Calculated properties

Compound & Symmetry & Theory & Mixing energy relative to CuInO₂ and CuInS₂ in the R3̄m structure [meV per atom] \\
\hline
CuInSO & C2/m & RPA@r²SCAN & 55.28 \\